With r²SCAN+rVV10, we obtain for a surface Ga atom (bonded to 3 N, and to Co of the adsorbate; 0.1 Å above the adsorbate-free surface's top heavy atom) beside intact adsorbed CoCp(CO)2 on clean GaN(10-10) (surface concentration Γ = 1.01 nm⁻²) a smallest bond length d(Ga–N) of 1.94 Å, a largest bond length d(Ga–N) of 2.00 Å and a r(Ga_surf–Co_ads) of 2.44 Å.